Calculated properties

FePb in P6/mmm / GGA-PBEsol / density: 11.42 g/cm³ / nearest-neighbor distance averaged over all atoms: 2.715 Å / lattice parameter along the a axis: 5.379 Å / lattice constant c: 4.578 Å / Pb-site bond length averaged over the 6 nearest neighbours: 2.740 Å